Calculated properties

When the reaction N2H4 → NHNH2* + H* (dissociative adsorption) on O-precovered Ru(0001) (0.25 ML, hcp hollows, 2×2 overlayer) (slab model with a 1.01 nm² lateral cell) is calculated with r²SCAN+rVV10, the Bader charge of the reacting Ru atom at the transition state is 0.19 e, the Bader charge of the reacting O atom at the transition state is -1.06 e, the Bader charge of the reacting N atom at the transition state is -0.76 e and the Bader charge of the reacting H atom at the transition state is 0.57 e.